bilayer of WSSe (S-W-Se from the bottom) on WSSe (Se-W-S from the bottom) sliding from AbA BcB to AbA CaC stacking, 8 GPa pressure applied perpendicular to the layers, first letter is the lowest site, anion sites in capitals by optB86b-vdW (remark: the same calculation in r2SCAN+rVV10 missed its lab check; sensitive to the choice of valence shells) -> width of a shear domain wall (Frenkel-Kontorova model) 2.13 nm
a bilayer of α-In2Se3-type In2S3 (fourfold side down) on α-In2Se3-type In2S3 (fourfold side up) sliding from AcBbA BcCaB to AcBbA CaAbC stacking, under a vertical pressure of 1 GPa, sites lettered from the bottom, anions in capitals by optB86b-vdW (remark: the same calculation in r2SCAN+rVV10 missed its lab check; a layer's own planes slip at some shifts, so it may keep its form only by symmetry) -> width of a shear domain wall (Frenkel-Kontorova model) 2.87 nm
bilayer of WSiGeN4 (N-Si-N-W-N-Ge-N from the bottom) on WSiGeN4 (N-Ge-N-W-N-Si-N from the bottom) sliding from AbBcBbA BcCaCcB to AbBcBbA CaAbAaC stacking, site order: bottom to top, uppercase = anion by r²SCAN+rVV10 (remark: this method missed its lab check) -> width of a shear domain wall (Frenkel-Kontorova model) 6.72 nm
antiparallel CdI₂-type ZnCl₂ bilayer sliding from AbC AcB to AbC BaC stacking, site order: bottom to top, uppercase = anion by rev-vdW-DF2 (remark: the same calculation in r2SCAN+rVV10 missed its lab check) -> width of a shear domain wall (Frenkel-Kontorova model) 3.17 nm
2L AlSe with parallel GaSe-type layers, sliding AbbA BccB → AbbA CaaC, site order: bottom to top, uppercase = anion by rev-vdW-DF2 (remark: the same calculation in r2SCAN+rVV10 missed its lab check; sensitive to the choice of valence shells) -> width of a shear domain wall (Frenkel-Kontorova model) 4.36 nm